Computed values

MGGAC run on Ca₂Pd₆Ga (#12) finished: average DOS within approximately ±0.2 eV of the Fermi level = 0.317 states/eV per atom
SevenNet-l3i5 (machine-learned potential) run on MnCoNi₆ (#25), +1.5% uniaxial strain along [001], other dimensions held finished: E(ε) − E(0) = 2.303 meV per atom, uniaxial stress σ (positive in tension) = 4.440 GPa